DFT results

1. Co7Ni2Y3 (space group No. 166): DFT-LDA density of states within about 0.4 eV of the Fermi level 1.360 states/eV per atom, spin polarisation near the Fermi level -35.60 %, largest spin moment on one atom 0.876 μB
2. La4Pd3Rh (space group P-1), +2% biaxial strain in the (001) plane: HISS density of states within about 0.4 eV of the Fermi level 0.560 states/eV per atom, energy relative to the unstrained cell 5.960 meV/atom, mean in-plane stress, positive in tension 1.799 GPa
3. Co4Cu3Ni5 (space group No. 25): DFT-LDA density of states within about 0.4 eV of the Fermi level 1.391 states/eV per atom, spin polarisation near the Fermi level -62.28 %, largest spin moment on one atom 1.682 μB
4. Al2Co2Ga2Mn (space group No. 115): GGA-PBEsol density of states within about 0.4 eV of the Fermi level 0.642 states/eV per atom, spin polarisation near the Fermi level -25.11 %, largest spin moment on one atom 1.807 μB